Calculated properties

compound & symmetry & method & remark & electron effective mass m* [m₀] \\
\hline
monoclinic ordered GaBr$_2$I$_{0.5}$Cl$_{0.5}$ & #8 & r²SCAN+rVV10 & - & 0.91 \\
triclinic Ca$_4$SnN$_4$ & #2 & TASK & - & 0.39 \\
SrPtO3 & Imma & r²SCAN & - & 1.88 \\
monoclinic ordered Mg$_{0.25}$Zn$_{0.25}$Cd$_{0.5}$Te & #8 & mTASK & - & 0.17 \\
orthorhombic Na$_2$LiZr$_3$Rh$_3$Sn$_3$ & #44 & HISS & doubtful & 1.43 \\
rhombohedral Y$_2$GeBr$_2$ & #166 & HSE06+D3(BJ) & - & 0.33 \\
rhombohedral Be$_3$ZnS$_3$Te & #160 & TASK & - & 0.35 \\
orthorhombic CaMgSeS & #38 & TM & doubtful & 0.56 \\
K2ThSnSeS3 & Pm & r²SCAN+D3(BJ)-ATM & - & 0.86 \\
tetragonal SrCu$_2$Te$_2$ & #139 & optPBE-vdW & - & 0.23 \\
Pb5SnTe6 & C2/m & HISS & doubtful & 0.14 \\
monoclinic CsGaSe$_2$ & #15 & PBEsol & doubtful & 0.62 \\
rhombohedral ordered Cd$_{0.2}$Mg$_{0.8}$S$_{0.8}$Se$_{0.2}$ & #160 & PBEsol & - & 0.21 \\
tetragonal GeTiN$_2$O & #107 & TASK & - & 0.29 \\
rhombohedral Li$_2$TiTeO$_6$ & #146 & PBEsol & doubtful & 1.09 \\
rhombohedral MgBeZn$_2$Se$_4$ & #160 & r²SCAN & - & 0.17 \\
tetragonal TlInSeI$_6$ & #82 & AM05 & - & 0.59 \\
ScNiAs & F-43m & HSE06 & doubtful & 0.75 \\
Sr2Pb4Sb3As & Cm & r²SCAN & doubtful & 0.24 \\
rhombohedral RaPtBr$_6$ & #166 & SOGGA & doubtful & 0.33 \\
monoclinic CsKPdO$_2$ & #12 & PBEsol & - & 1.56 \\
GaBNP & P3m1 & LAK & - & 0.24 \\
Cd2HgBe2Te5 & R3m & vdW-DF-cx & - & 0.08 \\
SrMg2Zr2O7 & Imm2 & PBEsol+U & - & 0.53 \\